compound	theory	interface energy E_int [J m⁻²]
gadolinium disilicide on aluminum nitride (000-1)	r2SCAN	1.16
lanthanum monosilicide on zinc sulfide (110)	r2SCAN	-0.89
Y3Ge5 on silicon(111)	r2SCAN	-0.25
nickel diantimonide on silicon(110)	r2SCAN	0.45
niobium-germanium on c-BN(001)	r2SCAN	3.14
ScSi on Si(001), with segregated As	r2SCAN	0.92
zirconium monogermanide on cadmium telluride (001)	r2SCAN	0.57
calcium disilicide on aluminum nitride (000-1)	r2SCAN	1.38
hafnium disilicide on silicon(001), with B segregation	r2SCAN	1.15
antimony on zinc selenide (001)	r2SCAN	0.69
V3Pd on diamond(001)	r2SCAN	3.23
PtSn4 on 4H-SiC(0001)	r2SCAN	1.73
trivanadium silicide on zinc oxide (000-1)	r2SCAN	-0.55
nickel arsenide on zinc telluride (001)	r2SCAN	0.89
zirconium monosilicide on cadmium sulfide (0001)	r2SCAN	-0.47
HfGe2 on CdSe(0001)	r2SCAN	-0.46
ditantalum boride on boron phosphide (001)	r2SCAN	1.82
palladium monotelluride on silicon(111)	r2SCAN	0.09
hafnium disilicide on silicon(111), with Zr segregation	r2SCAN	0.67
barium monogermanide on 3C-SiC(110)	r2SCAN	1.66
PtSn4 on AlGaN2(000-1)	r2SCAN	1.92
vanadium on β-Ga2O3(-201)	r2SCAN	-2.41
diyttrium carbide on 4H-SiC(000-1)	r2SCAN	0.84
YGa6 on InGaP2(110)	r2SCAN	-0.58